According to r2SCAN+rVV10, the band of the Ir-H stretch of IrH bonded to 9 Ir (one mode per cell) at the reacting site before the step C5H5* + H* → CpH (earlier: CpH dissociates at a bond to H) on bare Ir(111) (1.0 nm² cell) (remark: not checked against measurements) has an infrared intensity (per cell, field normal to the surface) of 2.5 km/mol. At the PBEsol level, the band of the rock of CH3 bonded to O (mixed with the bend of OH bonded to Si; 7 modes per cell) at the reacting site before the step O-H* + O-Hf(OMe)3* → (O)2Hf(OMe)2* + MeOH (earlier: Hf(OMe)4 monomer binds at O-H and loses OMe as MeOH) on amorphous SiO2 with a surface OH density of 4.1 nm⁻² (cell covering 1.5 square nanometres) (remark: not checked against measurements; one small patch, and a learned potential made the glass; rough, from few k-points) shows an infrared intensity (per cell, summed over both in-plane directions) of 70 km/mol. According to PBEsol, the band of the Hf-F stretch of F bonded to Hf and Mo (mixed with the symmetric Mo-F stretch of F bonded to Hf and Mo; the highest in wavenumber of 3 such; one mode per cell) at the reacting site after the step MoF6 → MoF5* + F* on bare (-111) surface of monoclinic HfO2 (cell covering 1.3 square nanometres) (remark: not checked against measurements; other bonds also changed, which the equation doesn't show; the product may have lower forms) has an infrared intensity (per cell, field normal to the surface) of 130 km/mol. According to PBEsol, the band of the Si-N stretch of NH2 bonded to Si (mixed with the motion of the slab's own bonds; 4 modes per cell) at the reacting site before the step N-H* + Hf(MeCp)2Me(OMe) → N-Hf(MeCp)2(OMe)* + CH4 on β-Si3N4(0001) with 6.0 NH2 and 6.0 NH per nm² (1.5 nm² cell) (remark: not checked against measurements) has an infrared intensity (per cell, field normal to the surface) of 69 km/mol. At the PBEsol level, the band of the In-O stretch of OH bonded to Ga and In (mixed with the skeletal bend at OH bonded to Ga and In; skeletal bend at Mo bonded to Cl and four O; one mode per cell) at the reacting site before the step O-H* + O-MoO2Cl* → (O)2MoO2* + HCl (earlier: MoO2Cl2 binds at O-H and loses Cl as HCl) on amorphous InGaZnO4 with 6.9 OH per nm² (1.2 nm² cell) (remark: not checked against measurements; one small patch, and a learned potential made the glass; less sure, as it couples to atoms that were held; rough, from few k-points) shows an infrared intensity (per cell, summed over both in-plane directions) of 110 km/mol. At the rev-vdW-DF2 level, the band of the rock of CH2 bonded to C and N (mixed with the rock of CH3 bonded to C; one mode per cell) at the reacting site after the step N-H* + Hf(NEtMe)4 → N-Hf(NEtMe)3* + HNEtMe on Si(100)-(2×1) with coadsorbed NH2 and H (one pair per dimer, all NH2 along one edge of the dimer row) (cell covering 1.2 square nanometres) (remark: not checked against measurements; the product may have lower forms) shows an infrared intensity (per cell, field normal to the surface) of 0.0 km/mol. At the r2SCAN+rVV10 level, the band of the C-C stretch of CH bonded to two C and Ru (mixed with the bend of CH bonded to two C and Ru; skeletal bend at Ru bonded to two C and 9 Ru; the 4th highest in wavenumber of 4 such; one mode per cell) at the reacting site after the step RuCp2 → Ru(C5H5)* + C5H5* on (2×2)-O/Ru(0001), 0.25 ML in hcp hollow sites (cell covering 1.0 square nanometres) (remark: not checked against measurements; the product may have lower forms) shows an infrared intensity (per cell, field normal to the surface) of 0.1 km/mol. At the PBEsol level, the band of the bend of OH bonded to two Al (the 2nd highest in wavenumber of 3 such; one mode per cell) at the reacting site after the step O-H* + (O)2HfCl2* → (O)3HfCl* + HCl (earlier: HfCl4 binds at O-H and loses Cl as HCl, then the grafted group loses Cl as HCl to another O-H) on hydroxylated α-Al2O3(0001), with 15.3 bridging OH per nm² (1.4 nm² cell) (remark: not checked against measurements; the product may have lower forms; rough, from few k-points) shows an infrared intensity (per cell, summed over both in-plane directions) of 100 km/mol.